Simulation summary

## AlGa4BeCu6Sc6Li5 (space group P1)
r2SCAN results
compression modulus: 86 GPa

## Mo2Si (space group I4/mcm), (111) surface
r2SCAN results
WF: 4.3 eV

## In2WSe4 (space group Pnma), no spin
r2SCAN+rVV10 results
crystal density: 5.72 g/cm3
cohesive energy (E_coh): 3.83 eV atom⁻¹

## MoCu2O5 (space group C2/m)
r2SCAN+U results
energy gain of the lowest magnetic state found (collinear or noncollinear) over the trial's own order: 1.0 meV per magnetic atom
energy gain of noncollinear order at fixed geometry: 0.0 meV per magnetic atom
E(lowest collinear) − E(noncollinear): 0.0 meV per magnetic atom
E(lowest coplanar or collinear) − E(noncoplanar): 0.0 meV per magnetic atom
energy of the FM state above the lowest magnetic order (collinear or noncollinear): 7 meV per magnetic atom
magnetisation with non-collinear order allowed: 0.00 T

## Ti2Al2O7 (space group P1)
r2SCAN results
formation energy: -3.3 eV atom⁻¹

## BaGe2NbN5 (space group P2_1)
r2SCAN results
formation energy: -0.7 eV atom⁻¹

## Ca3Fe2Si4O14 (space group C2/c)
r2SCAN+U results
compression modulus: 103 GPa

## HfTe2O5F2 (space group Cmme)
G0W0 with spin-orbit coupling results
theoretical bandgap energy: 5.8 eV